DFT results

With GGA-PBEsol, we obtain for Ga on Ti's site in alpha-Ti (P63/mmc) (remark: this method missed its lab check) a change in formation energy at a hydrostatic volume change of -1.5% of -39 meV, a change in formation energy at a hydrostatic volume change of +1.5% of 38 meV, a change in formation energy at -2% biaxial strain in the (001) plane of -87 meV, a change in formation energy at +2% biaxial strain in the (001) plane of 70 meV, a change in formation energy at -1% strain under uniaxial stress along [100] of -11 meV and a change in formation energy at +1% strain under uniaxial stress along [100] of 13 meV. With r²SCAN+rVV10, we obtain for polar orthorhombic (Pca21) ZrO2 with Y on 3.12% of the cation sites and Nb on 3.12% of the cation sites (stress-free, one quasi-random Zr30YNbO64 cell, uniform polarization reversal with oxygen crossing the cation planes, through Pbcm) a mean travel of the anions relative to the cations of 0.699 Å and an effective charge of an anion over its travel of -2.02 e. Calculations on gaseous Si(SiH3)3 (name: tris(silyl)silicon) with ωB97M-V//ωB97X-D3(BJ) yield a Si 3p share of the extra electron's orbital in the relaxed anion of 65 %, a Si 3s share of the extra electron's orbital in the relaxed anion of 19 %, a H 1s share of the extra electron's orbital in the relaxed anion of 13 % and a root-mean-square radius of the extra electron's orbital in the relaxed anion of 2.0 Å. With HSE, we obtain for an O vacancy near the interface of Al2O3 on 4H-SiC(0001) (0.5 Å into the amorphous Al2O3 from interface 2, the C face, (000-1), of 4H-SiC against Al2O3, at a site bonded to 1 Al + 1 C) (remark: one site in one model; a metastable level; includes a wider rearrangement of the stack; the carrier is trapped on other atoms nearby; not converged with the cell's size; this method missed its lab check) a transition level above valence band of amorphous Al2O3 (-1/-2) of 3.58 eV and a transition level below conduction band of amorphous Al2O3 (-1/-2) of 1.86 eV. Calculations on Nb-site Sn at the (11-20) 180° domain boundary in R3c LiNbO3 (the Y wall, charge -1, defect at (0.5, 0.5, 0.5) of the non-polar parent's rhombohedral cell, one defect per 82 Å² of wall) with LDA on r²SCAN+rVV10 geometries (remark: not checked against measurements) yield a barrier for the same area of wall without the defect of 0.141 eV. With transition-state theory on HSE06-D3(BJ)//r²SCAN+rVV10 with a ωB97M-V cluster correction, we obtain for the etch step (*Ge)(*GeH)(*Si)Si(OH) + HBr(g) → (*Ge)(*GeH)SiBr(OH) + *SiH (HBr breaking the Si-Si back bond) on (100)-oriented Si0.5Ge0.5 with every surface dimer passivated as Si–OH and Ge–H, on alternate sides of the dimer row (at the Si that starts bonded to O at 1.66, Si at 2.36, Ge at 2.40 and Ge at 2.47 Å, whose 2.36 Å bond breaks, 1.22 nm² cell) (remark: r2SCAN+rVV10 missed its lab check on barriers; a lower path may exist; one random arrangement of the alloy; other bonds change too) a log10 of the rate of crossing the barrier in s⁻¹ (from the gas at 1 Torr, per free site, 25 °C) of -12.9, a log10 of the rate of crossing the barrier in s⁻¹ (from the gas at 1 Torr, per free site, 250 °C) of -6.3, a log10 of the rate of crossing the barrier in s⁻¹ (from the gas at 1 Torr, per free site, 600 °C) of -2.7, a log10 of the rate constant of crossing the barrier in s⁻¹ (from the adsorbed state, 25 °C) of -9.5, a log10 of the rate constant of crossing the barrier in s⁻¹ (from the adsorbed state, 250 °C) of 0.1 and a log10 of the rate constant of crossing the barrier in s⁻¹ (from the adsorbed state, 600 °C) of 5.3. With rev-vdW-DF2//r²SCAN+rVV10, we obtain for SiH3(NSi2H6) adsorbed on a full inhibitor layer of (dimethylamino)trimethylsilane (bound by SiMe3(NMe2) → SiC5H14N* + ½ H2; 2.0 per nm²) on bare W(110) surface (1.48 nm² cell) (remark: not checked against measurements; the inhibitors move aside, over an unknown barrier) a molecular adsorption energy (negative if bound) of -2.44 eV. Calculations on the As vacancy at the intrinsic stacking fault on (111) in InAs (F-43m) (charge +1, relative to its site in the bulk on the polar fault's lower-energy side) with PBEsol on rescaled r²SCAN geometries (VASP) (remark: not checked against measurements; uncertain by about 0.005 eV from the potential step across the fault) yield a site energy (0.4 Å from the fault's middle towards the anion face, in hexagonal stacking) of -0.029 eV and a site energy (3.1 Å from the fault's middle towards the cation face, in hexagonal stacking) of -0.034 eV. With r²SCAN, we obtain for an O atom (neighbours Ga at 1.83 Å (which has 3 O), Zn at 1.99 Å (5 O), Zn at 2.07 Å (4 O), Zn at 2.14 Å (5 O); 2.78 Å from the defect) at interstitial H (charge -1; as H on metal; nearest metals Ga at 1.6 Å, Zn at 2.6 Å, Zn at 2.9 Å, Zn at 3.0 Å and Zn at 3.0 Å) in amorphous In-Ga-Zn oxide (In:Ga:Zn = 1:1:4) (remark: such values missed their lab check; a learned potential made the glass; usually not the lowest form at this charge) a quadrupole coupling C_Q of ¹⁷O of -3.77 MHz and a field-gradient asymmetry η of 0.61. Calculations on Se on S's site in 2H-MoS2 (P63/mmc) (with the pure elements as reservoirs) with rev-vdW-DF2 with HSE06 band edges (remark: not checked against measurements) yield a formation energy with Fermi level in mid gap of 0.39 eV and a most stable charge with Fermi level in mid gap of 0.00 e. Calculations on CsCl-type RuZr (r2SCAN structure) with LAK yield a mean Fermi velocity of 8.29 ×10⁵ m/s. Calculations on Ge on Si's site in Si2N2O (Cmc21) (charge 0) with r²SCAN yield a Bader charge of O (one atom 1.8 Å from the defect's centre) of -1.48 e, a Bader charge of N (mean over 3 atoms 1.8 Å from the defect's centre) of -2.10 e, a Bader charge of Si (mean over 4 atoms 3.0 Å from the defect's centre) of 3.16 e, a Bader charge of Si (mean over 2 atoms 3.1 Å from the defect's centre) of 3.16 e, a Bader charge of Si (one atom 3.2 Å from the defect's centre) of 3.15 e and a Bader charge of N (mean over 2 atoms 3.2 Å from the defect's centre) of -2.33 e. Calculations on the elementary step CO2* → CO* + O* on the N-terminated (10-11) surface of ε-phase TaN with harmonic transition-state theory on RPBE//rev-vdW-DF2 yield a log10 of the forward rate constant in s⁻¹ (200 °C) of 12.0, a log10 of the forward rate constant in s⁻¹ (300 °C) of 12.2, a log10 of the forward rate constant in s⁻¹ (400 °C) of 12.4, a log10 of the backward rate constant in s⁻¹ (300 °C, per site at unit coverages) of 4.3 and a log10 of the reaction probability per collision from the gas (300 °C) of 0.0. Calculations on the dissociative attachment process e + CHFBrI → Br + CHFI⁻ in the gas phase with r²SCAN-D4//ωB97X-D3(BJ) (remark: not checked against measurements) yield a thermochemical threshold energy at 0 K of 1.23 eV. Calculations on atomic Cl adsorbed on β-Si3N4(0001) with 6.0 Si-H and 6.0 NH per nm² (coverage 0.67 per nm²) with r²SCAN+rVV10 (remark: the gap nearly closes, so it's sensitive to the cell and method) yield a net Bader charge on the adsorbate of -0.65 e, a vacuum level shift on adsorption of 1.04 eV and a magnitude of the adsorbate's Hirshfeld spin moment of 0.20 μB. Calculations on the wet-etch step in which HF in water breaks the Si-O bond of the SiO2 cluster model Si(OH)3-OSi(OH)3 (3 further explicit waters, etchant at 1 mol/L, associative path) with PBE0-D3(BJ)/SMD//B3LYP-D4 (remark: this method missed its lab check) yield a Gibbs energy barrier at 25 °C (largest rise from the reactants or any minimum reached first) of 54.5 kJ/mol and a log10 of the Eyring rate per bond in s⁻¹ (25 °C, 1 mol/L of etchant) of 3.3. With PBEsol + non-self-consistent spin-orbit coupling on rescaled r²SCAN geometries, we obtain for a freestanding 1.36 nm (110) film of cubic Ir (Fm-3m) (10 atomic layers, 300 K, current along [1-10]) (remark: not checked against measurements) a ballistic conductance per width (Fermi level shifted by -0.2 eV) of 23.0 G₀/nm, a ballistic conductance per width (Fermi level shifted by -0.1 eV) of 24.4 G₀/nm, a ballistic conductance per width (Fermi level shifted by +0.1 eV) of 23.9 G₀/nm and a ballistic conductance per width (Fermi level shifted by +0.2 eV) of 23.7 G₀/nm. With GGA-PBEsol, we obtain for a kink site on a step edge running along [010] on the (100) face of cubic TiN (Fm-3m) (unreconstructed, from the vicinal (21 -1 5) surface with kinks 10.5 Å apart and terraces 8.8 Å wide, the sort of kink that has 0.5 fewer N atoms than the crystal and its terraces would have) (remark: not checked against measurements) a kink formation energy (chemical potentials midway between the pure elements' limits) of 719 meV. With HSE, we obtain for a C self-interstitial in 4H-SiC (P63mc) (4H polytype, charge 0, spin 1, about Cs symmetry, nucleus: Si with 4 C at 1.78 to 1.89 Å, 2.64 Å from the atom with the most spin) a net spin on the atom (in its Voronoi cell) of 0.055 electrons, a net s spin on the atom (in its PAW sphere) of 0.011 electrons, a net p spin on the atom (in its PAW sphere) of 0.020 electrons and a net d spin on the atom (in its PAW sphere) of 0.015 electrons. Calculations on one K atom on free-standing pristine monolayer 1T-PtS2 with r²SCAN+rVV10 (remark: this method missed its lab check) yield a binding energy (at its deepest site, against the free atom, positive if bound) of 2.25 eV, an energy relative to the free atom (at the transition state for passing through) of 4.21 eV, an energy relative to bulk K (at its deepest site) of -1.33 eV and an energy relative to bulk K (at the transition state for passing through) of 5.14 eV. Calculations on the recoil ejection of F from the surface of F-modified Si(100) (5.1 F atoms/nm² added to the clean p(2×2) buckled-dimer surface) (kick along the outward normal to the F atom, which has 1 F-Si bond to the surface and is outermost, 1.18 nm² cell at 0 K) with r²SCAN molecular dynamics (remark: this method missed its lab check on differences between elements' cohesive energies) yield a threshold recoil energy of 6.78 eV and a ratio of the threshold recoil energy to the frozen-atom removal energy of 1.19. Calculations on Ca and Ge co-doped wurtzite GaN (8.33% and 8.33% of cation sites, respectively) (stress-free, one quasi-random Ga40Ca4Ge4N48 cell) with r²SCAN+rVV10 yield a volume per cation site of 23.47 Å³, a c/a ratio of 1.626 and a mean internal parameter u of 0.3773. Calculations on one triplet O2 molecule in OH-containing amorphous SiO2 (OH/Si molar ratio 1/6, cell composition Si36O75H6) (at one cell's bottleneck, centred 0.63 Å from the nearest atom of the undisturbed glass, closest contact O to H 1.97 Å) with transition-state theory on r²SCAN+rVV10 (remark: not checked against measurements; the glass is a bond-switching model; the search can miss sites where the gas takes an electron or reacts; uncertain by an order of magnitude or more; a real film may be far more permeable) yield a log10 of the permeability in mol/(m s Pa) (that cell's, dilute gas, 25 °C) of -26.8, a log10 of the permeability in mol/(m s Pa) (that cell's, dilute gas, 200 °C) of -22.3 and a log10 of the permeability in mol/(m s Pa) (that cell's, dilute gas, 400 °C) of -19.9. With ωB97X-D3(BJ), we obtain for gaseous RuF2⁻ (quartet, anion of: ruthenium difluoride) a Ru-F distance (center to ligand) of 1.949 Å and a F-Ru-F angle of 180 degrees.